Formula	System	Method	Remark	Result
a-In-Zn-O (cation ratio In:Zn = 1:5)	O atom (of those within 4 Å) whose 1s level changes most at an O vacancy (charge +2)	HSE06 ΔSCF on r2SCAN geometries	not checked against measurements; a learned potential made the glass; some sites aren't minima in HSE06; some sites include a lasting rearrangement of the glass	1σ spread of the O 1s core-level binding-energy shift over 25 sites 0.42 eV
amorphous In-Ga-Zn oxide (In:Ga:Zn = 5:1:6)	hydroxyl's O at an O vacancy holding two H (charge +2)	r2SCAN ΔSCF	a learned potential made the glass; some sites include a lasting rearrangement of the glass	1σ spread of the O 1s core-level binding-energy shift over 7 sites 0.30 eV